{"compound": "Ta₂MoVC₄", "space_group": "No. 25", "method": "SevenNet-l3i5 (machine-learned potential)", "bulk modulus B [GPa]": 232}
{"compound": "ordered InAs₀.₂₅P₀.₇₅", "space_group": "No. 221", "method": "DFT (LDA)", "bulk modulus B [GPa]": 85}